Calculations on SiCl2(CH3)2* → SiCl(CH3)2* + Cl* on W(110) with RPBE//rev-vdW-DF2 yield an energy of the activated complex relative to the reactant in the gas phase of 1.00 eV. Calculations on the reaction SiH2I2* → SiH2I* + I* on Si-terminated tetragonal MoSi2(112) precovered with 12.1 O per nm² (1.24 nm² cell) with rev-vdW-DF2 (remark: this method missed its lab check on clean surfaces' barriers; the layer has a lower arrangement that the search missed; the barrier may be too high, as the path starts above the reactants' lowest state; the surface itself rearranges; the layer rearranges into a higher form than its reference, and a lower one may exist; may include a further rebuilding of the surface) yield an energy of the activated complex relative to the reactant in the gas phase of 2.82 eV. With RPBE//rev-vdW-DF2, we obtain for the surface reaction Si2H6_ads → SiH3SiH2_ads + H_ads on Mo(110) with 3.6 × 10¹⁴ cm⁻² of preadsorbed Br (1.12 nm² cell) (remark: a reactant or product has no intact minimum; further bonds break past the saddle) an energy of the activated complex relative to the reactant in the gas phase of -2.51 eV. Calculations on HCOOH* → CHOH* + O* on Cu(111) with RPBE//rev-vdW-DF2 yield an energy of the activated complex relative to the reactant in the gas phase of 2.33 eV. With rev-vdW-DF2, we obtain for the reaction Ru(EtCp)2* → Ru(EtCp)* + (EtCp)* on Ru(10-15) precovered with 1.2 (EtCp) per nm² (1.69 nm² cell) (remark: this method missed its lab check on clean surfaces' barriers) an energy of the activated complex relative to the reactant in the gas phase of -2.19 eV and a transition-state energy relative to that on the clean surface, both referenced to the gas phase of 0.83 eV. Calculations on the reaction O2* → 2 O* on Rh(111) precovered with 6.0 CO per nm² (1.01 nm² cell) with r2SCAN+rVV10//rev-vdW-DF2 (remark: the same calculation in rev-vdW-DF2 missed its lab check on clean surfaces' barriers; any barrier to entering the layer is left out; the slab's lower magnetic state isn't used) yield an energy of the activated complex relative to the reactant in the gas phase of -1.25 eV. With r2SCAN+rVV10//rev-vdW-DF2, we obtain for the reaction Ti(N(CH3)2)4* → Ti(N(CH3)2)3* + N(CH3)2* on Si-terminated C54-TiSi2(111) precovered with 8.8 Cl per nm² (1.82 nm² cell) (remark: the same calculation in rev-vdW-DF2 missed its lab check on clean surfaces' barriers; the surface itself rearranges; the layer rearranges into a higher form than its reference, and a lower one may exist; may include a further rebuilding of the surface; any barrier to entering the layer is left out; only an estimate, as no saddle converged) an energy of the activated complex relative to the reactant in the gas phase of -0.51 eV. Calculations on the surface reaction O2(ad) → 2 O(ad) on Ir(111) with coadsorbed PF3 (2.9 nm⁻²) (1.03 nm² cell) with rev-vdW-DF2 (remark: this method missed its lab check on clean surfaces' barriers; any barrier to entering the layer is left out) yield an energy of the activated complex relative to the reactant in the gas phase of -1.41 eV.